When fcc hafnium is calculated with WC, the incompressibility is 110 GPa. When Hf (phase not stated) is measured, the bulk modulus is 109 GPa (298 K, isothermal).